Computed values

DFT (PBEsol) run on HfNb3N4 (space group Pm-3m, #221) finished: D(E) averaged from about 0.2 eV below to about 0.2 eV above EF = 0.434 states/eV per atom
DFT (PBEsol) run on NaCl-type indium(III) arsenide finished: D(E) averaged from about 0.2 eV below to about 0.2 eV above EF = 0.567 states/eV per atom, average electron speed at the Fermi level = 8.502 10⁵ m/s
WC run on bcc lanthanum finished: D(E) averaged from about 0.2 eV below to about 0.2 eV above EF = 2.785 states/eV per atom, average electron speed at the Fermi level = 3.194 10⁵ m/s
DFT (PBE) run on TiHfCN (space group R-3m), +1% uniaxial strain along [11-20] finished: D(E) averaged from about 0.2 eV below to about 0.2 eV above EF = 0.314 states/eV per atom
DFT-LDA run on RuCuAl (space group I4mm, #107) finished: D(E) averaged from about 0.2 eV below to about 0.2 eV above EF = 0.996 states/eV per atom, average electron speed at the Fermi level = 2.882 10⁵ m/s
WC run on Zr3Mo3Bi2 (space group R32, #155) finished: D(E) averaged from about 0.2 eV below to about 0.2 eV above EF = 0.633 states/eV per atom
rev-vdW-DF2 run on Hf4CN3 (space group Cmmm) finished: D(E) averaged from about 0.2 eV below to about 0.2 eV above EF = 0.269 states/eV per atom
DFT (PBE) run on L12 PdCu3 (space group Pm-3m), -4.5% biaxial strain in the (001) plane finished: D(E) averaged from about 0.2 eV below to about 0.2 eV above EF = 0.334 states/eV per atom, average electron speed at the Fermi level = 7.395 10⁵ m/s
DFT (PBEsol) run on Sr2TiMoO6 (space group Fm-3m, #225) finished: D(E) averaged from about 0.2 eV below to about 0.2 eV above EF = 0.313 states/eV per atom
TPSS run on Hf3TiN4 (space group Pm-3m, #221), with the lattice vectors of Hf3ZrN4 finished: D(E) averaged from about 0.2 eV below to about 0.2 eV above EF = 0.404 states/eV per atom
DFT (PBE) run on Cd3B2Sn3C2 (space group P-6m2) finished: D(E) averaged from about 0.2 eV below to about 0.2 eV above EF = 0.248 states/eV per atom
DFT (PBEsol) run on Bi2RuFeO6 (space group R3, #146), (11-20) in-plane biaxial strain of -1% (remark: doubtful) finished: D(E) averaged from about 0.2 eV below to about 0.2 eV above EF = 0.659 states/eV per atom, spin polarization near the Fermi level = 20.56 %
DFT-LDA run on SnSeTe (space group R3m) finished: D(E) averaged from about 0.2 eV below to about 0.2 eV above EF = 0.587 states/eV per atom, average electron speed at the Fermi level = 6.890 10⁵ m/s
DFT (PBE) run on BiRuO3 (space group R3c, #161) finished: D(E) averaged from about 0.2 eV below to about 0.2 eV above EF = 0.706 states/eV per atom
MS2 run on Rb4WS4 (space group P-43m, #215) finished: D(E) averaged from about 0.2 eV below to about 0.2 eV above EF = 1.026 states/eV per atom
revTPSS run on L10 MgIn, ε_biax = +2% in the (110) plane, all other strains zero finished: D(E) averaged from about 0.2 eV below to about 0.2 eV above EF = 0.408 states/eV per atom, average electron speed at the Fermi level = 12.69 10⁵ m/s, E_strained − E_unstrained = 5.047 meV/atom, mean in-plane stress σ∥ (positive = tensile) = 2.049 GPa